First-principles data

Task: estimate the PET-MAD-S 1.6 (machine-learned potential) result for AuCdAlTe3 (Cm).
Answer: lowest Γ-point phonon frequency excluding acoustic modes (imaginary reported as negative) 26.25 cm-1

Q: What does MS-B86bl give for LaIrSbO₆ (P312)?
A: The volume is 14 Å³ per atom.

Q: What does HSE12 give for NbCu₃Al (Cmcm)?
A: The DOS within ~0.2 eV of E_F is 0.321 states/eV per atom.

Q: What does LAK give for 2H delafossite YCuO₂ (+2.4% biaxial strain in the (10-10) plane) (remark: doubtful)?
A: The directional harmonic mean hole mass ⟨1/m_h*⟩⁻¹ is 2.389 m₀.

Task: estimate the DFT (LDA) result for CIN (R3m).
Answer: B_0 17 GPa

Task: estimate the DFT-r2SCAN result for MgGa₂O₄ (magnesium gallate) (R3m).
Answer: formation energy from the elements -2.4 eV/atom

Task: estimate the DFT-r2SCAN result for ZrSiC₂ (P3m1).
Answer: effective mass of electrons 0.33 m₀

Q: What does DFT-PBEsol give for Ti3AlN (Pm-3m) (+1.2% uniaxial strain along [001])?
A: The volume is 14 Å³ per atom.

Task: estimate the DFT-HSE06 result for L10 PtMn (+0.75% uniaxial strain along [100]) (remark: doubtful: the run may have ended in a false, metastable or unconverged electronic or spin state).
Answer: DOS within ~0.4 eV of E_F 0.240 states/eV per atom and largest local magnetic moment (spin contribution) 4.414 Bohr magnetons
Experimentally, unstrained PtMn (P4/mmm) has an ordered moment of 4.3 μB (for Mn, atomically ordered).

Q: What does MACE-MPA-0 (machine-learned potential) give for Pt8Li (I4/mmm)?
A: The G_H is 70.00 GPa, the VRH-averaged elastic modulus E is 189.8 GPa, the C11 is 327.5 GPa, the C12 is 150.1 GPa, the C13 is 186.2 GPa and the C33 is 272.9 GPa.

Q: What does EAM (force field) give for Ta3Au2 (I4/mmm) (remark: doubtful: it relaxed to a cell whose proportions differ from the given one's by over 8%)?
A: The B_0 is 159 GPa.

Task: estimate the DFT (LDA) result for WTiIr2O8 (Cmm2) (+1% biaxial strain in the (100) plane).
Answer: volume 11 Å³ per atom

Task: estimate the B3PW91 result for TlSbSeTe (R3m).
Answer: calculated lowest direct band-gap energy E_dir 0.765 eV

Task: estimate the vdW-DF-C09 result for WNb₃S₇Te (Pm) (-1.2% biaxial strain in the (001) plane).
Answer: DOS within ~0.4 eV of E_F 0.619 states/eV per atom

Q: What does HSE06+BSE give for YbI2 (Pnnm)?
A: The n_BSE(589 nm) is 2.212.

Task: estimate the PET-MAD-S 1.6 (machine-learned potential) result for In₂Ga₂Al₃Sb₇ (R3m).
Answer: volume 31 Å³ per atom

Task: estimate the MS0 result for ThCr2Si2-type LaCo₂Si₂.
Answer: DOS within ~0.4 eV of E_F 0.483 states/eV per atom

Task: estimate the SevenNet-0 (machine-learned potential) result for manganese aluminum boride MAB phase (-2.4% biaxial strain in the (100) plane).
Answer: E_strain 7.154 meV per atom and mean in-plane stress (negative in compression) -5.631 GPa

Q: What does G0W0+BSE give for BiIn₂FeO₆ (R3) (remark: not the ground state)?
A: The exciton binding energy (lowest direct state) is 0.508 eV, the lowest optically allowed excitonic transition energy is 3.432 eV and the n_BSE(589 nm) is 2.341.

Q: What does DFT-r2SCAN give for W₂Au₁₀Zn₃Pd (Amm2) (-1% biaxial strain in the (001) plane)?
A: The calculated VBM–CBM gap is 0.0 eV.

Task: estimate the DFT-r2SCAN result for BaSnCuSe₃ (P2₁/m) (+2% biaxial strain in the (010) plane).
Answer: a-axis length 9.087 Å, b lattice parameter 4.137 Å, unit cell dimension c 9.256 Å, crystal density 5.520 g/cm^3, average nearest-neighbor distance 2.733 Å and distance from selenium to the closest atom in its first coordination shell 2.435 Å

Task: estimate the DFT-PBEsol result for Na2PbZn2S4 (C2/m).
Answer: directional harmonic mean hole mass ⟨1/m_h*⟩⁻¹ 0.636 m₀

Q: What does DFT (LDA) give for BaAlSiF (P4/nmm)?
A: The volume is 21 Å³ per atom.

Q: What does DFT-PBEsol give for Ca₂RuZnO₆ (I4/m)?
A: The lowest Γ-point phonon frequency excluding acoustic modes (imaginary reported as negative) is -133.2 cm-1.